Computed values

Formula & Symmetry & Functional & Remark & Result & observed \\
\hline
Hf$_3$SiC$_2$ & P6$_3$/mmc, No. 194 & r²SCAN & - & net moment 0.0 μB per atom & - \\
LaPtAlO & P4/nmm, No. 129 & GGA-PBEsol & - & net moment 0.0 μB per atom & - \\
anatase TiO$_2$ & I4$_1$/amd, No. 141 & r²SCAN & - & energy given off on taking up solid Cu 0.00 eV per Cu atom; mass that the first step takes up as Cu 0.0 % & - \\
Fddd Ag2SO4(011) on P4/nmm LaOF(100) & - & r2SCAN+rVV10 with HSE06 band edges & - & valence offset (film less substrate) 0.749 eV; conduction offset (film less substrate) -2.48 eV & - \\
cubic Al (100) deposited on cubic RbCl (100) & - & r2SCAN+rVV10 & - & shortest distance across 2.43 Å; interface dipole 1.22 eV & - \\
Fd-3m ZnRh2O4(100) on R-3m CuGaO2(01-12) & - & r2SCAN+rVV10 & - & work of separation 1.36 J/m²; shortest distance across 1.93 Å; interface dipole 0.591 eV & - \\
WSi$_2$N$_4$ monolayer/Mo (110) interface & - & r2SCAN+rVV10 & - & unrelaxed work of separation 0.850 J/m²; spacing 2.40 Å; work function of the contact 4.85 eV; change of vacuum level on adding the sheet -1.69 eV & - \\
Ni$_3$Be$_2$Zn$_2$ & I4/mmm, No. 139 & r²SCAN & - & density 7.50 g/cm³; energy above competing phases 26 meV/atom; cohesive energy 3.83 eV/atom; states at Fermi level 0.26 per eV per atom & - \\
Pb/Si (111) Schottky contact & - & r2SCAN with HSE06 band edges & - & electron barrier 0.822 eV; hole barrier 0.297 eV & Pb on Si: Schottky barrier for electrons 0.7 eV (single crystal, film, (111) face, epitaxial, (7x7) interface, capacitance-voltage), Schottky barrier for holes 0.54 eV (p-type) \\
FeB-type HfSi & Pnma, No. 62 & r²SCAN & - & bulk modulus 159 GPa & - \\
orthorhombic YGe (001)/orthorhombic AlGaN$_2$ (010) [wurtzite (10-10)] Schottky contact & - & r2SCAN+rVV10 with HSE06 band edges & this method failed a lab check: a barrier's change between two metals on one substrate & electron barrier 1.62 eV; hole barrier 2.77 eV & - \\
P63/mmc PtSn(10-10) on P63mc AlN(11-20) & - & r2SCAN+rVV10 with HSE06 band edges & this method failed a lab check: a barrier's change between two metals on one substrate & electron barrier 2.98 eV; hole barrier 2.67 eV & - \\